Computed values

Crystal & Method & Remark & Minimum energy thermochemically required for the reaction at 0 K [eV] \\
\hline
dissociative attachment process e + WSF$_{4}$ → F + WSF$_{3}$⁻ in the gas phase & r2SCAN-D4//ωB97X-D3(BJ) & not checked against measurements & 3.55 \\
the gas-phase dissociative electron attachment e⁻ + Zr(MeCp)Me → ZrMe + MeCp⁻ & r2SCAN-D4//ωB97X-D3(BJ) & not checked against measurements; a ground state's spin is unsure & 2.90 \\